Within DFT-PBEsol, the cesium thallium lithium bromide CsTlLi2Br4 in I-42m is found to have a lowest optical phonon at the zone centre (negative if imaginary) of 30.11 cm⁻¹, a mean electronic relative permittivity of 3.423, a long-wavelength refractive index (mean over directions) of 1.850 and a birefringence (extraordinary less ordinary index) of 0.008.